Calculated properties

Q: What does r2SCAN+rVV10 give for Bi16ReMg7Ca16 (P1)?
A: The incompressibility is 33 GPa.

Q: What does r2SCAN+rVV10 give for SnPt2Ca2 (C2/c)?
A: The incompressibility is 84 GPa.

Task: estimate the r2SCAN result for Al5AgS8 (F-43m).
Answer: incompressibility 92 GPa

Q: What does r2SCAN+rVV10 give for Ni4SrAs2 (P4_2/mnm)?
A: The incompressibility is 133 GPa.

Task: estimate the r2SCAN result for PtZnBi (F-43m).
Answer: incompressibility 105 GPa

Task: estimate the r2SCAN+rVV10 result for Sn3FeGe8Te12 (P1).
Answer: incompressibility 32 GPa

Q: What does r2SCAN give for MgLaSi (I4/mmm)?
A: The incompressibility is 58 GPa.

Q: What does r2SCAN give for LiHfGe (I4/mmm)?
A: The incompressibility is 83 GPa.